DFT results

| Crystal | Case | Functional | Remark | Result |
|---|---|---|---|---|
| bare RuAl(110) | ordered monolayer of the carboxylic acid C19H38O2 (R-COOH → RCOO* + ½ H2, R = octadecyl), 3.19 molecules per nm², 2 per cell | rev-vdW-DF2 | this kind of calculation missed its lab check; r2SCAN+rVV10's magnetism here may be an artefact; such changes were mostly too negative | change in work function on coating -1.07 eV |
| clean (1̄11) surface of monoclinic HfO₂ | ordered monolayer of the carboxylic acid C7HF5O2 (R-COOH → RCOO* + H*, R = pentafluorophenyl, H* on a surface anion), coverage 3.44 molecules nm⁻², 3 per surface cell | r²SCAN+rVV10 on rev-vdW-DF2 geometries | this kind of calculation missed its lab check; such changes were mostly too negative | change in work function on coating (the step in the vacuum level, with no band bending) -0.40 eV |
| pristine NiAl(110) | ordered monolayer of the carboxylic acid C7H5F9O2 (R-COOH → RCOO* + ½ H2, R = 1H,1H,2H,2H-perfluorohexyl), coverage 2.89 molecules nm⁻², 1 per surface cell | optB88-vdW on rev-vdW-DF2 geometries | this kind of calculation missed its lab check; such changes were mostly too negative; noisy by about 0.05 eV | change in work function on coating 0.12 eV |
| uncoated wurtzite-phase ZnO (101̄0) | ordered monolayer of the thiol C11H24S (R-SH → RS* + H*, R = undecyl, H* on a surface anion), coverage 4.47 molecules nm⁻², 3 per surface cell | rev-vdW-DF2 | this kind of calculation missed its lab check; such changes were mostly too negative | change in work function on coating (the step in the vacuum level, with no band bending) -0.83 eV |
| unmodified palladium (111) | ordered monolayer of the phosphonic acid C6H7O3P (R-PO(OH)2 → RPO3H* + ½ H2, R = phenyl), coverage 3.81 molecules nm⁻², 2 per surface cell | r²SCAN+rVV10 on rev-vdW-DF2 geometries | this kind of calculation missed its lab check; r2SCAN+rVV10's magnetism here may be an artefact; such changes were mostly too negative | change in work function on coating -1.24 eV |
| pristine AlN(101̄0) | ordered monolayer of the carboxylic acid C13H26O2 (R-COOH → RCOO* + H*, R = dodecyl, H* on a surface anion), coverage 4.32 molecules nm⁻², 2 per surface cell | rev-vdW-DF2 | this kind of calculation missed its lab check; such changes were mostly too negative | change in work function on coating (the step in the vacuum level, with no band bending) -0.52 eV |
| pristine ZrN(100) | ordered monolayer of the carboxylic acid C9H18O2 (R-COOH → RCOO* + ½ H2, R = octyl), coverage 4.77 molecules nm⁻², 1 per surface cell | rev-vdW-DF2 | this kind of calculation missed its lab check; such changes were mostly too negative | change in work function on coating 0.14 eV |
| pristine RuO₂(110) | ordered monolayer of the thiol C6H6S (R-SH → RS* + H*, R = phenyl, H* on a surface anion), coverage 3.4 molecules nm⁻², 2 per surface cell | r²SCAN+rVV10 on rev-vdW-DF2 geometries | this kind of calculation missed its lab check; r2SCAN+rVV10's magnetism here may be an artefact; such changes were mostly too negative; without spin, though the layer may be magnetic | change in work function on coating -1.22 eV |
| bare rutile GeO2(110) | ordered monolayer of the carboxylic acid C13H26O2 (R-COOH → RCOO* + H*, R = dodecyl, H* on a surface anion), 3.74 molecules per nm², 2 per cell | optB88-vdW on rev-vdW-DF2 geometries | this kind of calculation missed its lab check; sensitive to the slab's thickness; such changes were mostly too negative | change in work function on coating (the step in the vacuum level, with no band bending) -2.49 eV |
| pristine TiN(100) | ordered monolayer of the phosphonic acid C11H26NO3P (R-PO(OH)2 → RPO3H* + ½ H2, R = 11-aminoundecyl), coverage 4.48 molecules nm⁻², 2 per surface cell | BEEF-vdW on rev-vdW-DF2 geometries | this kind of calculation missed its lab check; such changes were mostly too negative | change in work function on coating 0.42 eV |
| unmodified platinum (111) | ordered monolayer of the phosphonic acid C12H24F3O3P (R-PO(OH)2 → RPO3H* + ½ H2, R = 12,12,12-trifluorododecyl), coverage 3.75 molecules nm⁻², 1 per surface cell | optB88-vdW on rev-vdW-DF2 geometries | this kind of calculation missed its lab check; such changes were mostly too negative; noisy by about 0.05 eV | change in work function on coating -0.80 eV |
| unmodified iridium (111) | ordered monolayer of the carboxylic acid C13H10O2 (R-COOH → RCOO* + ½ H2, R = biphenyl-4-yl), coverage 3.93 molecules nm⁻², 2 per surface cell | optB88-vdW on rev-vdW-DF2 geometries | this kind of calculation missed its lab check; such changes were mostly too negative; noisy by about 0.05 eV | change in work function on coating -2.18 eV |